Computed values

Formula  System  Functional  Remark  Pseudocubic lattice parameter, shortest axis [Å]  Second-longest pseudocubic lattice parameter [Å]  Longest pseudocubic lattice parameter [Å]
orthorhombic Pbcn Hf$_{0.5}$Zr$_{0.5}$O$_{2}$  epitaxially strained to the (011) plane of the polar phase at +3% biaxial strain, in its own lowest-energy orientation, single Hf$_{16}$Zr$_{16}$O$_{64}$ SQS  PBEsol  not checked against measurements  4.824  5.400  5.663
HfO$_{2}$ with the monoclinic P21/c structure, Ba acceptors on 6.25% of the cation sublattice, O-site vacancies (3.12%) providing charge compensation  epitaxially strained to the (111) plane of the polar phase at -2% biaxial strain, in its own lowest-energy orientation, single Hf$_{30}$Ba$_{2}$O$_{62}$ SQS  r²SCAN  not checked against measurements; the monoclinic phase is strongly distorted  5.075  5.188  5.354